Simulation summary

diamond cubic Si [Fd-3m], nitrogen–selenium complex (N_Si–Se_Si), charge 0, spin 1/2, about C3v symmetry, nucleus: Se with 3 Si at 2.42 to 2.43 Å, part of the defect, 2.42 Å from the atom with the most spin; PBEsol on HSE06 geometries (remark: the cell is far too small for this state; sensitive to the k-mesh); net spin within the atom's Voronoi cell 0.026 electrons
α-cristobalite SiO2(101) with 4.9 Q³ silanols/nm², C atom (in a molecule with no bond to the surface; bonded to 2 H, O and C; one of 3 alike) of intact adsorbed (3-aminopropyl)triethoxysilane, surface coverage 0.61 nm⁻²; r²SCAN ΔSCF on r²SCAN+rVV10 geometries (remark: not checked against measurements); core-level C 1s binding-energy shift (relative to C bonded to 2 H, O and C in gaseous APTES) 0.37 eV; initial-state part of the C 1s shift (relative to C bonded to 2 H, O and C in gaseous APTES) 0.73 eV
AcOOH-mediated oxidation of the silicon model compound Si(OH)3–SiH2OH at its Si–Si bond in water, reactants plus 3 explicit H2O, etchant conc. 1 M, multistep oxidative route; PBE0-D3(BJ)/SMD//B3LYP-D4 (remark: this method missed its lab check); Gibbs free energy of the reactant complex relative to the separated reactants at 25 °C 5.5 kJ/mol; free energy of the Si–O bond-forming transition state TS1 relative to the isolated reactants at 25 °C 73.6 kJ/mol; Gibbs free energy of the intermediate (bond intact) relative to the separated reactants at 25 °C 43.5 kJ/mol; Gibbs free energy of TS2 (Si–O bond formation, Si–Si and O–O bond cleavage) relative to the separated reactants at 25 °C 55.8 kJ/mol; relative Gibbs energy of the post-reaction complex (25 °C, separated reactants as zero) -558.3 kJ/mol
bare β-Ga2O3(010), surface O atom (bonded to 2 Ga, and to Al of the adsorbate; level with the adsorbate-free surface's top heavy atom) beside reacted AlCl3 (split into AlCl2 (on Ga and O) and Cl (on Ga)), coverage 0.73 per nm²; HSE06 ΔSCF on r²SCAN+rVV10 geometries (remark: its lab check passed, but had no case like this; the surface is metastable, as it has a lower form; other products may be lower); O 1s core ionization energy (relative to the vacuum level of the surface with no adsorbate, calibrated using one experimental peak) 537.11 eV; O 1s binding energy shift relative to the substrate peak 0.81 eV
wurtzite ZnO, silver–indium complex (Ag_Zn–In_Zn), charge +1, spin 1/2, about C1 symmetry, nucleus: Zn with 4 O at 1.96 to 1.99 Å, 3.06 Å from the atom with the most spin; PBEsol on HSE06 geometries; zinc-67 nuclear quadrupole coupling constant (NQCC) 6.72 MHz; net spin within the atom's Voronoi cell 0.010 electrons
a bilayer of α-In2Se3-type Al2Se3 (fourfold side down) on α-In2Se3-type Al2Se3 (fourfold side up) midway between AcBbA BcCaB and AcBbA CaAbC stacking, sites lettered from the bottom, anions in capitals; HSE06-D3(BJ) on r²SCAN+rVV10 geometries (remark: not checked against measurements; sensitive to the layer spacing, which this method didn't relax); E − E(AcBbA BcCaB) 22.91 meV per unit cell
Cu [Fm-3m], periodically ordered alloy containing 1 Be_Cu per 16 Cu lattice sites, Cu15Be (neutral, Im-3m), loaded in tension along [110] with the transverse and shear stresses relaxed; RPBE; Cauchy stress at 1% tensile strain 1.15 GPa; Cauchy stress at 2.5% tensile strain 2.41 GPa; Cauchy stress at 5% tensile strain 3.67 GPa; Cauchy stress at 6.2% tensile strain 3.84 GPa; Cauchy stress at 7.5% tensile strain 3.74 GPa; Cauchy stress at 10% tensile strain 2.64 GPa
the aqueous cleavage of the B-O bond of B(OH)2-OPO(OH)2 (a cluster model of borophosphosilicate glass) by H3PO4, 3 further explicit waters, etchant at 1 mol/L, associative path; ωB97M-V/C-PCM//B3LYP-D4 (remark: this method missed its lab check); relative Gibbs energy of the post-reaction complex (25 °C, separated reactants as zero) 3.7 kJ/mol
amorphous In-Ga-O with In:Ga = 2:1, O atom (bonded to 4 In; 3.54 Å from the defect) at an O vacancy (charge +2; the missing O was bonded to 2 In and 1 Ga; nearest metals In at 2.2 Å, In at 2.2 Å, Ga at 2.9 Å, In at 3.1 Å and Ga at 3.2 Å); HSE06 on r²SCAN geometries (remark: such values missed their lab check; a learned potential made the glass); C_Q (e²qQ/h) of ¹⁷O 3.22 MHz
beryllium-doped c-BN (F-43m) (Be on 6.25% of B sites, 5.3×10²¹ Be atoms per cm³), neutral dopants in a periodic supercell, undoped r2SCAN lattice parameters, without SOC; LAK on r²SCAN geometries (remark: not checked against measurements); v_doped/v_undoped (band velocity at the Fermi surface, supercell folding corrected) 0.93; retained spectral weight (unfolded band, Fermi surface) 84 %; Be-derived fraction of the band at the Fermi level E_F 4.0 %; projection of the pristine host band onto the atom the dopant replaces, at the Fermi surface 1.1 %
baddeleyite-type HfO2, scandium–tin complex (Sc_Hf–Sn_Hf), charge 0, spin 1/2, about C1 symmetry, nucleus: O with 3 Hf at 2.03 to 2.16 Å, 2.78 Å from the atom with the most spin; PBEsol on HSE06 geometries; ¹⁷O isotropic hyperfine coupling constant -4.54 MHz; A_dip(¹⁷O) (A∥ = A_iso + 2A_dip) -11.1 MHz; ¹⁷O nuclear quadrupole coupling e²Qq/h -1.17 MHz; net spin within the atom's Voronoi cell 0.070 electrons
orthorhombic Si2N2O [Cmc2_1], fluorine–nitrogen complex (F_O–N_O), charge +1, spin 1/2, about Cs symmetry, nucleus: F with 2 Si at 1.78 to 1.79 Å, part of the defect, 3.04 Å from the atom with the most spin; HSE06 (remark: in a test radical the isotropic part was over 25% off the all-electron value); ¹⁹F isotropic hyperfine interaction A_iso -7.97 MHz; ¹⁹F dipolar hyperfine coupling T (A∥ = A_iso + 2T) 1.58 MHz
amorphous phase of In-Ga-Zn-O with 5:1:6 cation stoichiometry, O atom (bonded to 1 In and 2 Zn; 3.97 Å from the defect) at interstitial H (charge +1; as a hydroxyl; nearest metals In at 2.4 Å, Zn at 2.5 Å, In at 2.6 Å, In at 2.7 Å and In at 3.0 Å); r2SCAN (remark: not checked against measurements; a learned potential made the glass; without the cell's charged background, about 0.2 eV higher per unit of positive charge; with the core hole its sign may differ); initial-state O 1s core-level binding energy shift relative to the O average in the defect-free film -0.05 eV; initial-state ΔBE(O 1s) vs. the same atom without the defect 0.09 eV
reaction Cu(P(CH3)3)(Cp)* → Cu(cyclo[CCHCHCHCH])(P(CH3)3)* + H* on Al-terminated θ-CuAl2(001) precovered with 2.7 CH3CH(CH2)CH3 per nm², 1.83 nm² of surface per periodic cell; r²SCAN+rVV10//rev-vdW-DF2 (remark: the same calculation in rev-vdW-DF2 missed its lab check on clean surfaces' barriers; the surface itself rearranges; a bond is so stretched that an adsorbate may be little more than its pieces; the layer rearranges into a higher form than its reference, and a lower one may exist; the barrier may be far too high, as the path may not begin at the reactant's lowest pose; the search may have missed a lower arrangement of the layer); activation barrier relative to the adsorbed reactant 0.97 eV
amorphous In-Zn-O with In:Zn = 2:1, O atom (bonded to 3 In and 1 Zn; 3.67 Å from the defect) at interstitial H (charge +1; as a hydroxyl; nearest metals Zn at 2.4 Å, In at 2.8 Å, In at 2.8 Å, In at 2.9 Å and In at 3.2 Å); r2SCAN (remark: not checked against measurements; a learned potential made the glass; without the cell's charged background, about 0.2 eV higher per unit of positive charge; with the core hole its sign may differ); initial-state O 1s core-level binding energy shift relative to the O average in the defect-free film 0.26 eV; initial-state ΔBE(O 1s) vs. the same atom without the defect 0.06 eV
protonolysis reaction YCl3 + (CH3)2NNH2 → Y(CH3N(CH3)NH)Cl2 + HCl in the gas phase; ωB97M-V//ωB97X-D3(BJ) (remark: this method missed its lab check on transition metals' reaction enthalpies); ΔH_r(T = 298 K) 38.5 kJ/mol; Gibbs free energy of reaction at 100 °C and 1 bar 47.9 kJ/mol; Gibbs free energy of reaction at 200 °C and 1 bar 50.6 kJ/mol; Gibbs free energy of reaction at 300 °C and 1 bar 53.0 kJ/mol; Gibbs free energy of reaction at 400 °C and 1 bar 55.3 kJ/mol
β-Si3N4(10-10) with NH2 and NH coverages of 4.5 and 4.5 nm⁻², band of the antisymmetric N-H stretch of NH2 bonded to Si (2 modes per cell) at the reacting site after the step N-H* + HfCl4 → N-HfCl3* + HCl, cell covering 1.3 square nanometres; r²SCAN+rVV10 (remark: not checked against measurements; the product may have lower forms); IR intensity per cell from the dynamic dipole normal to the surface 0.0 km/mol
amorphous In-Ga-O with In:Ga = 1:2, Ga atom (bonded to 5 O; 3.43 Å from the defect) at an O vacancy holding one H (charge +1; as H on metal; the missing O was bonded to 2 In and 1 Ga; nearest metals Ga at 1.7 Å, In at 2.1 Å, In at 2.3 Å, Ga at 3.4 Å and Ga at 3.5 Å); r2SCAN (remark: such values missed their lab check; a learned potential made the glass); C_Q(⁷¹Ga) 21.2 MHz; electric field gradient asymmetry parameter 0.77
pristine molybdenum (110) surface, one impact of a neutral 50 eV Ar atom, projectile launched 55° from the normal, aimed to miss one top-layer molybdenum atom by 1.26 Å and another by 1.00 Å, 0 K substrate, depths taken from the highest host atom, negative above it; r²SCAN molecular dynamics (remark: one trajectory, not a mean); E_kin of the slab at 78.8 fs 7.99 eV; E_kin of the slab at 121.4 fs 3.79 eV; E_kin of the slab at 289.4 fs 4.32 eV
elementary step Ir(acac)(CO)2(ads) → Ir(acac)(CO)(ads) + CO(ads) on NH-precovered Ir(111) (5.6 NH/nm²), 1.61 nm² cell, acac: acetylacetonate; harmonic transition-state theory on r²SCAN+rVV10//rev-vdW-DF2 (remark: the same calculation in rev-vdW-DF2 missed its lab check on clean surfaces' barriers; the layer has a lower arrangement that the search missed; the search may have missed a lower arrangement of the layer; may be too fast, as any rise to the separated fragments isn't counted); log10 of the forward rate constant in s⁻¹ at 200 °C 4.6; log10 of the forward rate constant in s⁻¹ at 300 °C 6.1; log10 of the forward rate constant in s⁻¹ at 400 °C 7.2; log10 of the reactive uptake coefficient at 300 °C, excluding site blocking by the layer 0.0
a 6-layer stack of WS2 in AbA BcB CaC BcB CaC AbA stacking, sites lettered from the bottom, anions in capitals; HSE06 on r²SCAN+rVV10 geometries (remark: not checked against measurements); valence band maximum at the Γ point with respect to the top-surface vacuum level -5.575 eV; share of the VBM partial charge density in layer 1 from the bottom 2 %; share of the VBM partial charge density in layer 2 from the bottom 12 %; share of the VBM partial charge density in layer 3 from the bottom 28 %; share of the VBM partial charge density in layer 4 from the bottom 30 %; share of the VBM partial charge density in layer 5 from the bottom 22 %
gaseous ZnMe(OSiH3), name: methyl(siloxo)zinc; binary-encounter-Bethe (BEB) theory on G0W0 levels//ωB97X-D3(BJ) (remark: this method missed its lab check); peak electron-impact total ionization cross section (TICS) 11.6 Å²
gas-phase ligand exchange between ReF6 and AlH(CH3)2 to form ReHF5 and Al(CH3)2F; transition-state theory with Eckart tunneling on ωB97M-V//ωB97X-D3(BJ) (remark: not checked against measurements; overstated, as the saddle lies below the reactants; strong spin-orbit coupling is left out); log10 k_HPL at 100 °C (k in cm³/molecule/s) -14.5; log10 k_HPL at 200 °C (k in cm³/molecule/s) -14.6; log10 k_HPL at 300 °C (k in cm³/molecule/s) -14.6; log10 k_HPL at 400 °C (k in cm³/molecule/s) -14.6
CH3N(CH3)CHCH* → CH3N(CH2)CHCH* + H* on Co/Si-terminated CoSi2(110); r²SCAN+rVV10//rev-vdW-DF2 (remark: the same calculation in rev-vdW-DF2 missed its lab check); activation barrier relative to the adsorbed reactant 0.94 eV
transition state of the gas-phase protolysis Ru(C2H5)Cp(CO)2 + CH3OH → Ru(CH3O)Cp(CO)2 + C2H6, step 1 of 2 on the singlet surface; ωB97X-D3(BJ); Ru–C separation for the bond that undergoes scission in the reaction 2.28 Å; ruthenium-carbon bond order from Mayer analysis for the bond that the reaction breaks 0.62; H–O separation for the bond that undergoes scission in the reaction 1.21 Å; hydrogen-oxygen bond order from Mayer analysis for the bond that the reaction breaks 0.45; r(Ru–O) for the bond made in the reaction 2.79 Å; Mayer bond order of the Ru–O bond formed in the reaction 0.00
individual Nb atom on a free-standing 1H-MoSe2 monolayer in which O occupies one Se site of the upper Se plane, activated state for permeation through the membrane; r²SCAN+rVV10 (remark: the highest hop lies on one face, not in the crossing); sheet deformation energy 3.06 eV
clean CoO(100) surface, reaction Co* + 2 Hacnac(g) → Co vacancy holding 2 H + Co(acnac)2(g) (acnac = 4-iminopent-2-en-2-olate) at a top Co atom (originally bonded to 5 O), simulation cell with a 1.42 nm² cross-section parallel to the surface; HSE06-D3(BJ)//r²SCAN+rVV10 (remark: r2SCAN+rVV10 missed its lab check on which materials etch; a structure isn't fully relaxed; another spin state is close in energy; its electronic state is in doubt); overall ΔE per removed atom 0.09 eV
HCl-mediated Sn–O bond scission in the SnO model cluster Sn(OH)-OSnOH in water, reactants plus 3 explicit H2O, preformed etchant complex conc. 1 M, incoming group attaches to the metal first; r²SCAN-D4/SMD//B3LYP-D4 (remark: this method missed its lab check; the change with temperature is unreliable; rough, as its top isn't a saddle; the metal has fewer neighbors than in many solids, so may react far more easily than its film; the metal may hold too few waters; ωB97M-V's barriers on metals are below measured ones; forms with a further bridge, which can be much lower, were left out); per-bond log10 TST rate (rate in s⁻¹) for 1 M preassociated etchant at T = 80 °C 9.7
hydrogen-passivated Ge(100)-2×1 surface with a single H on every dimer atom, O atom (in HO3; bonded to 2 O) of reacted O3 (turned into HO3 (with H from the slab, on Ge)), surface coverage 0.78 nm⁻²; r²SCAN ΔSCF on r²SCAN+rVV10 geometries (remark: other products may be lower; less sure, as electrons probably drifted into a level that the hole pulls down); O 1s core ionization energy (relative to the vacuum level of the surface with no adsorbate, calibrated using one experimental peak) 538.64 eV
amorphous phase of In-Ga-Zn-O with 1:1:2 cation stoichiometry, O atom (bonded to 1 Ga and 2 Zn; 3.21 Å from the defect) at an O vacancy holding one H (charge +1; as H on metal; the missing O was bonded to 2 Ga and 1 Zn; nearest metals Ga at 1.8 Å, Zn at 2.2 Å, Ga at 2.9 Å, Zn at 3.1 Å and Zn at 3.2 Å); HSE06 on r²SCAN geometries (remark: such values missed their lab check; a learned potential made the glass; includes a lasting rearrangement of the glass); C_Q (e²qQ/h) of ¹⁷O 4.80 MHz
amorphous phase of In-Ga-Zn-O with 10:1:1 cation stoichiometry, In atom (bonded to 6 O at 2.06 to 2.49 Å), non-defective cell, melt-quench realization 7; r2SCAN (remark: such values missed their lab check, which had only other elements; a learned potential made the glass); ¹¹⁵In C_Q -167 MHz; electric field gradient asymmetry parameter 0.21
gas-phase protolysis Co(EtCp)2 + N2H4 → Co(NH2NH)(EtCp) + EtCpH, EtCpH: 1-ethylcyclopentadiene; PBE0-D3(BJ)//ωB97X-D3(BJ) (remark: the same calculation in ωB97M-V missed its lab check on transition metals' reaction enthalpies); ΔH_r(T = 298 K) 100.5 kJ/mol